DFT results

Q: What does LDA give for Y2CoNiB2N2 in P-4m2?
A: The density of states within about 0.4 eV of the Fermi level is 0.323 states/eV per atom.

Task: estimate the rev-vdW-DF2 result for SbAsP6 in Pm, monoclinic.
Answer: volume 21.0 Å³/atom

Task: estimate the PBEsol result for the point defect Sc_{Sr} (6-fold site) in palmierite-type strontium orthovanadate (1 in 12).
Answer: substitution energy 1.67 eV

Task: estimate the r2SCAN result for the (110) facet of Fr2NiCl6 in Fm-3m, cubic (7.3 Å film).
Answer: surface energy 0.13 J/m2

Q: What does LDA give for In2SeS4 in C2/m, monoclinic?
A: The mean electron mass is 0.28 m_e.

Task: estimate the r2SCAN result for the (001) facet of RuNiSi in Pnma, orthorhombic (10.4 Å film).
Answer: mean distance to the nearest neighbour 2.318 Å, distance between the film's outermost nuclei 9.401 Å and shortest distance between two atoms 2.204 Å

Task: estimate the r2SCAN result for the point defect P_{S} (site 2 of 3) in MgHf4S8 in C2/m, monoclinic (1 in 16).
Answer: density of states within about 0.4 eV of the Fermi level 0.313 states/eV per atom

Q: What does r2SCAN give for the (001) facet of Sr3MgIn in Cmcm, orthorhombic (5.8 Å film)?
A: The mean distance to the nearest neighbour is 3.383 Å, the distance between the film's outermost nuclei is 3.153 Å and the shortest distance between two atoms is 3.320 Å.